Computed values

Q: What does ωB97X-D3(BJ) give for the gas-phase protolysis Ir(acac)3 + HI → Ir(acac)2I + Hacac (Hacac: acetylacetone (enol), acac: acetylacetonate)?
A: The Ir-I distance (new bond in the first product) is 2.52 Å, the Ir-I Mayer bond order (new bond in the first product) is 1.07, the Hirshfeld charge on the Ir in the first product is 0.31 e, the H-O distance (new bond in the second product) is 1.01 Å and the H-O Mayer bond order (new bond in the second product) is 0.86.